First-principles data

Within r²SCAN+rVV10, a Hf atom (bonded to 4 Cl, and to O and F of the surface) of intact adsorbed HfCl4 on fluorinated hexagonal (wurtzite) ZnO(101̄0) with a surface F density of 11.9 nm⁻² (surface coverage 0.75 nm⁻²) (remark: the surface is metastable, as it has a lower form; at best metastable, as a reacted form is lower; a bond of the surface opens) is found to have a length of the shortest hafnium–chlorine bond of 2.33 Å, a Hf-Cl bond length (max) of 2.67 Å, a r(Hf_ads–O_surf) of 2.08 Å, a r(Hf_ads–F_surf) of 2.09 Å and a Δz above the uppermost heavy atom of the adsorbate-free surface of 0.4 Å.
Within r²SCAN+rVV10, a Hf atom (in Cl3Hf; bonded to 3 Cl, and to 3 O of the surface) of reacted HfCl4 (split into Cl3Hf (on In and O) and Cl (on In)) on clean In₂O₃(111) (bixbyite, space group Ia-3) (surface coverage 0.56 nm⁻²) (remark: other products may be lower) is found to have a length of the shortest hafnium–chlorine bond of 2.32 Å, a Hf-Cl bond length (max) of 2.60 Å, a shortest Hf(adsorbate)–O(surface) bond length of 2.04 Å, a maximum Hf–O bond distance to the substrate of 2.29 Å and a Δz above the uppermost heavy atom of the adsorbate-free surface of 1.0 Å.